Calculated properties

H2 on fluorinated α-Al2O3(0001), bridging F density 15.3 × 10¹⁴ cm⁻², coverage 0.73 per nm², intact by r²SCAN+rVV10 (remark: not checked against measurements) -> E_slab+ads − E_slab − E_ads,free -0.04 eV
cod adsorbed on Si-terminated PtSi(011) (axes b < a < c), cod: 1,5-cyclooctadiene by optB88-vdW//rev-vdW-DF2 (remark: the same calculation in rev-vdW-DF2 missed its lab check) -> chemisorption or physisorption energy (negative if bound) -1.98 eV, energy of formation from CH4(g) and H2(g) 6.15 eV